LDA gives ScBiSb2Te6 [R3m] (remark: doubtful) an electron effective mass of 0.51 m₀.

r²SCAN predicts that MgBiO3 [R-3, No. 148] has an electron effective mass of 0.68 m₀.